At the r2SCAN level, the H-decorated V_N near the interface between Si3N4 and the polar GaN surfaces (1.4 Å deep in a-Si3N4 on N-face GaN (000-1), interface 2) (remark: one site in one model; the passivant doesn't stay bonded at the defect; its depth differs with its charge; not checked against measurements) shows a hydrogen binding energy relative to the interstitial 1.8 Å inside amorphous Si3N4, with the Fermi level at the GaN valence band maximum (positive if bound) of -0.12 eV and an E_bind(H) referenced to H interstitial 1.8 Å deep in a-Si3N4, EF = (EV + EC)/2 of GaN, positive for binding of -0.12 eV.